reaction Ir(CH2CHCHCH2)(Cp)* + O* → Ir(Cp)* + CH2CHCHCH2O* on Ir(211) precovered with 7.7 O per nm², in-plane cell area 1.82 nm² | rev-vdW-DF2 (remark: the barrier may be too high, as the path starts above the reactants' lowest state; the barrier may be too low, as DFT didn't follow the whole path; DFT didn't follow the whole path) | transition-state Ir–C bond length for the bond being broken: 2.35 Å | C-O bond length in the transition state (forming bond): 1.97 Å | imaginary frequency of the transition state (magnitude, rigid slab): 320 cm⁻¹ | net charge on the adsorbate at the saddle point (Bader partitioning): 0.08 e | change in forward activation energy on including zero-point energy: -0.05 eV